First-principles data

[PET-OMat-S+D3(BJ) (machine-learned potential)] Zn2HgSeTe2 [P3m1], As substitutional on Se (next to 4 Zn), 1 out of 6: substitution energy E_sub = 1.4 eV
[DFT-r2SCAN] antiperovskite SnBa3O [Pm-3m], Ge substitutional on Sn, 1 out of 7: substitution energy E_sub = 0.7 eV
[PET-OMAD-S (machine-learned potential)] CaPd2Ga3 [P6/mmm], Al substituting for Ga, 1 in 18: substitution energy E_sub = -0.2 eV
[MACE-MPA-0 (machine-learned potential)] CoFe6Ge [P4/mmm], Ir substitutional on Co, 1 out of 4: substitution energy E_sub = 0.0 eV
[optB88-vdW] TiZr2HfSe8 [P3m1], Sc substitutional on Zr (site 1 of 2), 1 out of 8 (remark: doubtful: it includes the strain energy of another functional's geometry): substitution energy E_sub = 0.0 eV
[PET-OMat-S (machine-learned potential)] Sn4GeS4Se [Cm], In substituting for Sn (site 1 of 4), 1 in 12 (remark: doubtful): substitution energy E_sub = 0.0 eV
[DFT-HSE06] FeNaH3 [P6_3/mmc], Cr substitutional on Fe, 1 out of 6 (remark: doubtful: the cells may differ in a second way, such as a distortion that only some of them made, so their differences needn't come from the stated change): substitution energy E_sub = -3.7 eV
[DFT-r2SCAN] Heusler AlCo2Ti, Ta substitutional on Co, 1 out of 16 (remark: doubtful): substitution energy E_sub = 2.6 eV
[DFT-r2SCAN] SnSrGe [P3m1], In substitutional on Sn, 1 out of 9 (remark: doubtful): substitution energy E_sub = -0.1 eV
[DFT-HSE06] Ag2Pd5Nb [I4/mmm], Pt substitutional on Pd (next to 4 Ag, 2 Nb and 6 Pd), 1 out of 20 (remark: doubtful: it includes the strain energy of another functional's geometry): substitution energy E_sub = -0.2 eV
[r2SCAN+D3(BJ)] ordered Ge0.2Si0.8O2 [Cm], N substitutional on O (site 3 of 7), 1 out of 20: substitution energy E_sub = 5.3 eV
[vdW-DF-cx] CuAsO4 [I-4], Ag substitutional on Cu, 1 out of 4 (remark: doubtful: it includes the strain energy of another functional's geometry): substitution energy E_sub = 0.9 eV